Simulation summary

We ran harmonic transition-state theory on optB88-vdW//rev-vdW-DF2 on the surface reaction C₂H₆* → C₂H₅* + H* on the Si-terminated MnP-type RhSi(011) surface (axes b < a < c) (remark: the same calculation in rev-vdW-DF2 missed its lab check on barriers) and found that its log10 of the rate constant of the forward reaction in s⁻¹ at 200 °C is -0.5, its log10 of the rate constant of the forward reaction in s⁻¹ at 300 °C is 1.6, its log10 of the rate constant of the forward reaction in s⁻¹ at 400 °C is 3.0, its log10 of the reverse rate constant in s⁻¹ at 300 °C, per site at unit coverages is -0.1 and its log10 of the reaction probability per gas-surface collision at 300 °C is -9.8.

We ran RPBE//rev-vdW-DF2 on the reaction SiCl3I* → SiCl3* + I* on Si-terminated hexagonal MoSi2(10-11) (remark: the reactant is unbound in this method, so this means little) and found that its activation energy (Ea) relative to the adsorbed reactant state is 0.60 eV.

When the O-site F dopant in amorphous InGaZnO (In/Ga/Zn = 5/1/3) (at an O site originally bonded to Zn at 2.10 Å, In at 2.10 Å, In at 2.12 Å, In at 2.33 Å, Fermi level at the conduction band minimum, against ½F2 and ½O2) is calculated with DD-PBE0 (remark: a learned potential made the glass; not checked against measurements; one site in one model; the ion has left its site, so it's more like an interstitial near a neutral vacancy), the E_f (q = -1) is 0.19 eV.

When off-center C on Si's site in Mo3Si (Pm-3n) is calculated with LAK + defect scattering theory (remark: not checked against measurements), the Δρ0/c in the dilute limit is 6.51 μΩ cm per at.%.

When a Zn atom (bonded to 5 O; 3.62 Å from the defect) at an O vacancy holding one H (charge +1; as H on metal; the missing O was bonded to 1 Ga and 2 Zn; nearest metals Ga at 1.8 Å, Zn at 1.9 Å, Zn at 2.3 Å, Zn at 2.6 Å and Ga at 3.3 Å) in amorphous indium gallium zinc oxide with an atomic ratio of In:Ga:Zn = 1:3:6 is calculated with HSE06 on r2SCAN geometries (remark: such values missed their lab check; a learned potential made the glass), the ⁶⁷Zn quadrupolar coupling constant C_Q is -2.9 MHz.

When an isolated pair of neutral N and Pd atoms (lowest electronic state found, relative to the separate atoms) is calculated with scalar-relativistic Hartree-Fock (remark: not checked against measurements), the pair potential V(r) at r = 1.6 Å is 1.548 eV.

We ran r2SCAN meta-GGA on an O atom (bonded to 1 In and 2 Ga; 3.70 Å from the defect) at an O vacancy (charge +2; the missing O was bonded to 3 In; nearest metals In at 2.3 Å, In at 2.5 Å, In at 2.7 Å, In at 3.2 Å and Ga at 3.5 Å) in a-InGaZnO₄ (cooling rate 270 K/ps) (remark: not checked against measurements; a learned potential made the glass; without the cell's charged background, about 0.2 eV higher per unit of positive charge; with the core hole its sign may differ) and found that its O 1s BE shift (initial state only) vs. mean O BE of the defect-free film is 0.37 eV and its O 1s binding energy shift in the initial-state approximation, relative to the same atom without the defect is -0.31 eV.

When a C atom (in C4F5; bonded to 2 F and C, and to Si of the surface; one of 2 alike) of reacted hexafluorobutadiene (split into C4F5 (on Co and Si) and F (on Si)) on clean CoSi₂(111) with the surface stacking sequence Si/Co/Si (coverage 0.91 per nm²) is calculated with r2SCAN ΔSCF on r2SCAN+rVV10 geometries (remark: not checked against measurements; other products may be lower), the C 1s CLS (reference: C bonded to 2 F and C in C₄F₆ gas, adsorbate-free surface WF added) is -3.49 eV, the initial-state C 1s CLS vs C bonded to 2 F and C in C₄F₆(g), with the adsorbate-free surface work function Φ added is -0.91 eV and the C 1s final-state shift vs. C bonded to 2 F and one C in gas-phase C₄F₆ after addition of the adsorbate-free substrate's work function is -2.58 eV.

When SO2 adsorbed on Ru(0001), with a quarter layer of O in hcp hollows (2×2) (coverage 0.99 per nm², intact) is calculated with rev-vdW-DF2, the shortest bond from adsorbate S to surface Ru is 2.30 Å.

When Si diffusion along the Σ = 5 symmetrical [001] tilt boundary on the (310) plane in body-centred cubic Mo is calculated with GGA-PBEsol (remark: the same calculation in r2SCAN missed its lab check), the Arrhenius activation energy for diffusion along [001], including any point-defect formation term is 2.06 eV, the Arrhenius activation energy for diffusion along [1-30], including any point-defect formation term is 2.06 eV, the activation energy in the easiest direction minus the bulk value is -2.01 eV and the segregation-corrected activation energy difference, Qgb + E_seg − Q_bulk (easiest direction) is -2.49 eV.

When Ir (iridium) (Fm-3m) (in tension along [210], other stresses relaxed) is calculated with RPBE (remark: the same calculation in r2SCAN missed its lab check; in r2SCAN an instability sets in before the peak), the ideal strength in tension (first peak of the true stress vs. strain curve) is 29.1 GPa.

We ran optB88-vdW//rev-vdW-DF2 on cyclo[C(CH₂CH₃)(O)CHCHCHCH]_ad → CH₃CH₂C(O)CHCHCHCH_ad on the (0001) surface of Co (remark: not checked against measurements) and found that its reaction energy E_rxn, non-interacting separate adsorbates is -0.19 eV.

When cyclo[CCHCHCHCH] ligand loss from Ir(cyclo[CCHCHCHCH])(CO)₂* to give Ir(CO)₂* and cyclo[CCHCHCHCH]* on Al/Ir-terminated IrAl(110) is calculated with harmonic transition-state theory on rev-vdW-DF2 (remark: this method missed its lab check on barriers), the log10 of the rate constant of the forward reaction in s⁻¹ at 200 °C is 2.8, the log10 of the rate constant of the forward reaction in s⁻¹ at 300 °C is 4.6, the log10 of the rate constant of the forward reaction in s⁻¹ at 400 °C is 5.9 and the log10 of the reverse rate constant in s⁻¹ at 300 °C, per site at unit coverages is 8.5.

When an isolated Ir adatom on Rh(111) under 3% biaxial compressive strain is calculated with transition-state theory on r2SCAN+rVV10 with PBEsol's prefactor (remark: not checked against measurements; the program warned about an electronic state; functionals disagree on its spin; the slab's magnetism may be an artefact), the site-to-site jump frequency per path along the easiest direction at 25 °C is 1.6e+09 s⁻¹, the site-to-site jump frequency per path along the easiest direction at 100 °C is 6.6e+09 s⁻¹, the site-to-site jump frequency per path along the easiest direction at 250 °C is 3.3e+10 s⁻¹ and the site-to-site jump frequency per path along the easiest direction at 400 °C is 8.1e+10 s⁻¹.

When the breaking of the Si-O bond in a cluster model of SiO₂, Si(OH)₂F-OSiH₃, on reaction with OH⁻ in the aqueous phase (3 further explicit waters, etchant at 1 mol/L, associative path) is calculated with DLPNO-CCSD(T)/CBS//B3LYP-D4 plus ωB97M-V/SMD solvation (remark: this method missed its lab check), the maximum Gibbs energy rise from the reactants or any minimum to a later transition state at 25 °C is 58.8 kJ mol⁻¹ and the log10 k (Eyring, per bond, k in s⁻¹, 25 °C, 1 M etchant) is 2.5.

We ran r2SCAN meta-GGA on Al vacancy in Al3V (I4/mmm) (the 2b Al site, D022 structure) (remark: its electronic state is unsure) and found that its Ω_rel (supercell size: 256 sites) is -3.0 Å³ and its distance from the vacancy to the nearest Al atom is 2.70 Å.